DFT results

At the optB86b-vdW level, the point defect Ni(Au)× in tetragonal La2Ni3AuAs4 (P-4m2, No. 115) (simulation box of 40 atoms) shows an average DOS within approximately ±0.4 eV of the Fermi level of 0.472 states/eV per atom.

According to optB88-vdW, the point defect Bi(Te) in 1T-silicon ditelluride (1/36 substitution) (remark: doubtful) has an average DOS within approximately ±0.4 eV of the Fermi level of 0.442 states/eV per atom.

At the PBEsol level, orthorhombic Co5PtAl6 (Cmmm, No. 65) shows an average DOS within approximately ±0.4 eV of the Fermi level of 0.502 states/eV per atom, a spin polarization near the Fermi level of 22.16 % and a largest atomic spin magnetic moment of 0.354 μ_B.

At the r2SCAN level, rhombohedral Pd3C (R-3c, No. 167) shows an average DOS within approximately ±0.4 eV of the Fermi level of 0.385 states/eV per atom.

According to r2SCAN, SrLa3MgIn3 (R3m) has an average DOS within approximately ±0.4 eV of the Fermi level of 0.643 states/eV per atom and a mixing energy relative to La4MgIn3 and Sr4MgIn3 in the R-3m structure of -2.943 meV/atom.

At the BLYP level, the point defect V(Zr)× in tetragonal Zr2TiNi9 (P4/mmm, No. 123) (simulation box of 48 atoms) (remark: doubtful: the average over energy may be far from the value at the Fermi level itself, and can even change the other way) shows an average DOS within approximately ±0.4 eV of the Fermi level of 0.602 states/eV per atom.

According to PBEsol, the point defect Ta(Ti) (6-fold site) in hexagonal Ti2W2AlC3 (P6_3mc, No. 186) (6.25% Ta substitution) has an average DOS within approximately ±0.4 eV of the Fermi level of 0.295 states/eV per atom.

At the r2SCAN level, Co4CN (Fdd2) shows an average DOS within approximately ±0.4 eV of the Fermi level of 0.904 states/eV per atom and a mixing energy relative to Co2N and Co2C in the Pnnm structure of -8.444 meV/atom.

At the HSE06 level, the point defect Cd(Zr) in rock-salt zirconium carbide (Fm-3m, No. 225) (1/16 substitution) shows an average DOS within approximately ±0.4 eV of the Fermi level of 0.188 states/eV per atom.

At the r2SCAN+D3(BJ) level, the point defect Si(Ge) in β-molybdenum digermanide (1/18 substitution) shows an average DOS within approximately ±0.4 eV of the Fermi level of 0.186 states/eV per atom.

At the r2SCAN+rVV10 level, the point defect Co(Pt)× in tetragonal FeCo2Pt (P4/mmm, No. 123) (simulation box of 32 atoms) shows an average DOS within approximately ±0.4 eV of the Fermi level of 0.697 states/eV per atom, a spin polarization near the Fermi level of -65.55 %, a total spin magnetic moment of the cell of 58.89 μ_B and a largest atomic spin magnetic moment of 3.176 μ_B.

At the LDA level, the point defect V(Zn)× (site 1 of 4) in monoclinic CaSc2Zn9 (C2/m, No. 12) (simulation box of 36 atoms) shows an average DOS within approximately ±0.4 eV of the Fermi level of 0.635 states/eV per atom.